compound & space group & system & theory & mean distance from Ir to its 2 nearest neighbours [Å] \\
\hline
MgIrRuCoC & Pmm2, #25 & 4/4 superlattice & DFT (PBEsol) & 2.024 \\